Calculated properties

With PBEsol on HSE06 geometries, we obtain for Cr_{Si} in 4H-silicon carbide (4H polytype, charge 0, spin 1, on the quasi-cubic site of Si, about C3v symmetry, nucleus: C with 3 Si at 1.88 Å and 1 Cr at 1.97 Å, 1.97 Å from the atom with the most spin) an A_iso(¹³C) of -16.2 MHz, a ¹³C anisotropic hyperfine parameter b (A∥ = a + 2b) of -0.26 MHz and a spin-up minus spin-down electron count in the atom's Voronoi cell of -0.018 electrons.
Calculations on the H_{i}–V_{C} complex in cubic diamond (carbon) (charge -2, spin 1/2, about Cs symmetry, nucleus: C with 4 C at 1.48 to 1.55 Å, 1.48 Å from the atom with the most spin, mean of 2 alike, the higher in isotropic coupling's size of 2 such) with PBEsol on HSE06 geometries yield an A_iso(¹³C) of -11.0 MHz, a ¹³C anisotropic hyperfine parameter b (A∥ = a + 2b) of 0.85 MHz and a spin-up minus spin-down electron count in the atom's Voronoi cell of 0.000 electrons.